Within r²SCAN, MgCu (Pm-3m) is found to have a modulus of rigidity (G) of 42 GPa and a tensile modulus of 106 GPa.
CuSbTeSe (R3m) was studied in PBEsol, where its modulus of rigidity (G) equals 17 GPa and its tensile modulus equals 46 GPa.
Within r²SCAN, BaWC2 (Pnma) is found to have a modulus of rigidity (G) of 41 GPa and a tensile modulus of 105 GPa.
NaAgIn2Se4 (P2/m) was studied in r2SCAN+rVV10, where its modulus of rigidity (G) equals 28 GPa and its tensile modulus equals 72 GPa.